Calculated properties

reactant complex of the gas-phase protolysis Rh(C2H4)2Cp + CH3C(O)OH → Rh(CH3C(O)O)(C2H4)2 + CpH, spin singlet; PBE0-D3(BJ)//ωB97X-D3(BJ) (remark: not checked against measurements); enthalpy at 298 K relative to the separated reactants -34.5 kJ/mol
reactant complex of the gas-phase protolysis ScCp2Cl + CH3OH → Sc(CH3O)Cp2 + HCl, spin singlet; PBE0-D3(BJ)//ωB97X-D3(BJ) (remark: not checked against measurements); enthalpy at 298 K relative to the separated reactants -75.0 kJ/mol
initial complex formed between Ta(CH$_3$O)$_2$(CH$_3$)Cl$_2$ and CH$_3$OH in the gas phase before protolytic cleavage to Ta(CH$_3$O)$_3$Cl$_2$ and CH$_4$, spin singlet; r²SCAN-D4//ωB97X-D3(BJ) (remark: not checked against measurements); enthalpy at 298 K relative to the separated reactants -48.8 kJ/mol
reactant-side complex (gas-phase insertion, IrH(CO)$_4$ + SiF$_2$ → Ir(SiHF$_2$)(CO)$_4$), spin singlet; PBE0-D3(BJ)//ωB97X-D3(BJ) (remark: not checked against measurements); enthalpy at 298 K relative to the separated reactants -14.4 kJ/mol
intermediate of the gas-phase ligand exchange Ni(dmap)2 + AlH3 → NiH(dmap) + AlH2(dmap), singlet, with both the old and the new bonds, off the path; dmap: 1-dimethylamino-2-propoxide; PW6B95-D3(BJ)//ωB97X-D3(BJ) (remark: not checked against measurements; spin-contaminated); enthalpy at 298 K relative to the separated reactants -170.2 kJ/mol
initial complex formed between SiH$_2$I$_2$ and HN(CH$_3$)$_2$ in the gas phase before protolytic cleavage to SiHI$_2$N(CH$_3$)$_2$ and H$_2$, spin singlet; ωB97M-V//ωB97X-D3(BJ) (remark: not checked against measurements); enthalpy at 298 K relative to the separated reactants -35.8 kJ/mol
pre-abstraction complex for Al(CH$_3$)$_2$Cl + NH$_2$ → Al(CH$_2$)(CH$_3$)Cl + NH$_3$ (gas phase), spin doublet; ωB97M-V//ωB97X-D3(BJ) (remark: not checked against measurements); enthalpy at 298 K relative to the separated reactants -126.1 kJ/mol
initial complex formed between Rh(CH$_3$O)Cl$_2$ and CH$_3$OH in the gas phase before protolytic cleavage to Rh(CH$_3$O)$_2$Cl and HCl, spin singlet; ωB97M-V//ωB97X-D3(BJ) (remark: not checked against measurements); enthalpy at 298 K relative to the separated reactants -91.0 kJ/mol
initial complex formed between Nb(CH$_3$O)$_5$ and HCl in the gas phase before protolytic cleavage to Nb(CH$_3$O)$_4$Cl and CH$_3$OH, spin singlet; PBE0-D3(BJ)//ωB97X-D3(BJ) (remark: not checked against measurements); enthalpy at 298 K relative to the separated reactants -33.3 kJ/mol
product complex of the gas-phase ligand exchange PtH(CH3)(cod) + BH3 → PtH2(cod) + BH2CH3, singlet; cod: 1,5-cyclooctadiene; ωB97M-V//ωB97X-D3(BJ) (remark: not checked against measurements); enthalpy at 298 K relative to the separated reactants -140.3 kJ/mol
initial complex of GaH(CH$_3$)$_2$ with BH$_3$ on the gas-phase ligand-exchange pathway to GaH$_2$(CH$_3$) + BH$_2$CH$_3$, spin singlet; PW6B95-D3(BJ)//ωB97X-D3(BJ) (remark: not checked against measurements); enthalpy at 298 K relative to the separated reactants -155.1 kJ/mol
intermediate in the gas-phase oxidative addition of SiH2Cl2 to IrCl3 to give Ir(SiH2Cl)Cl4, triplet, with both the old and the new bonds, off the path; ωB97M-V//ωB97X-D3(BJ) (remark: not checked against measurements; strong spin-orbit coupling is left out); enthalpy at 298 K relative to the separated reactants -39.7 kJ/mol
product complex of the gas-phase abstraction Ru(C2H5)Cp(CO)2 + O → Ru(C2H4)Cp(CO)2 + OH, triplet electronic state; ωB97M-V//ωB97X-D3(BJ) (remark: not checked against measurements); enthalpy at 298 K relative to the separated reactants -144.7 kJ/mol
reactant complex of the gas-phase ligand exchange Co(acac)2 + AlH(CH3)2 → CoH(acac) + Al(acac)(CH3)2, quartet; acac: acetylacetonate; PBE0-D3(BJ)//ωB97X-D3(BJ) (remark: not checked against measurements); enthalpy at 298 K relative to the separated reactants -93.8 kJ/mol
post-reactive complex for Co(CH$_2$CHCH$_2$)(CO)$_3$ + SiH(CH$_3$)$_3$ → CoH(CO)$_3$ + Si(CH$_2$CHCH$_2$)(CH$_3$)$_3$ (ligand exchange, gas phase), spin singlet; r²SCAN-D4//ωB97X-D3(BJ) (remark: not checked against measurements); enthalpy at 298 K relative to the separated reactants -27.1 kJ/mol
initial complex of HfH$_3$F with BH$_3$ on the gas-phase ligand-exchange pathway to HfH$_4$ + BH$_2$F, spin singlet; r²SCAN-D4//ωB97X-D3(BJ) (remark: not checked against measurements); enthalpy at 298 K relative to the separated reactants -247.3 kJ/mol